First-principles data

Compound & Space group & System & Theory & Remark & Result \\
\hline
Cd1 S2 Te2 Zn3 & Cm, monoclinic & Ga$_{\mathrm{Zn}}$ defect (site 6 of 6), 1 out of 12 & PBEsol+D3 & doubtful: the moment doesn't fit the electron count, so bands are partly filled on this k-mesh & calculated HOMO-LUMO gap 0.000 eV \\
Ba1 P2 Zr1(11$\bar{2}$0) & R$\bar{3}$m, rhombohedral & 3.9 Å thick film & r2SCAN+SOC & - & electron affinity χ 2.63 eV \\
La2 Sn2 Sr1 & P4/mbm, tetragonal & - & HISS & - & calculated bandgap 0.00 eV \\
Al2 Fe1 Sc1 & P4/mmm, tetragonal & - & DFT-PBEsol & doubtful: it relaxed to a cell whose proportions differ from the given one's by over 8% & formation enthalpy -0.38 eV/atom \\
Co3 Zn1(11$\bar{2}$0) & R$\bar{3}$m, rhombohedral & 3.8 Å thick film & DFT-r2SCAN & - & density of states within about 0.2 eV of the Fermi energy 0.796 states/eV per atom; spin polarisation near the Fermi level -66.83 %; maximum spin magnetic moment on a single atom 2.102 Bohr magnetons \\
MgPt5Zn4 & P4/mmm & (101) surface, 8.5 Å film & DFT (LDA) & - & density of states within about 0.2 eV of the Fermi energy 0.319 states/eV per atom \\
PtPd4Cu4 & I4/mmm & (001) surface, 7.4 Å film & HSEsol & doubtful: it includes the strain energy of another functional's geometry & E$_{surf}$ 1.74 J m⁻² \\
Ga1 Mg1 Nb1 Os1(110) & F$\bar{4}$3m, cubic & 11.0 Å thick film & DFT-r2SCAN & - & E$_{surf}$ 2.00 J m⁻² \\
Ca1 Mg3(10$\bar{1}$1) & P6$_3$/mmc, hexagonal & 11.8 Å thick film & DFT-r2SCAN & - & E$_{surf}$ 0.71 J m⁻² \\
Ti2Pt3Pd3 & P63/mmc & - & vdW-DF2 & - & density of states within about 0.4 eV of the Fermi energy 0.470 states/eV per atom \\
Cd1 S7 Se1 Zn7 & P3m1, trigonal & P$_{\mathrm{Se}}$ defect, 1 out of 4 & PET-OMat-S (machine-learned potential) & - & substitution energy E$_{sub}$ 1.48 eV \\
Al4 Ga1 In3 N8 & Cm, monoclinic & V$_{\mathrm{Al}}^{0}$ defect (site 3 of 4), 32-atom supercell & optPBE-vdW & doubtful: the moment doesn't fit the electron count, so bands are partly filled on this k-mesh & calculated largest E$_g$ near the Fermi energy 0.601 eV; calculated HOMO-LUMO gap 0.000 eV \\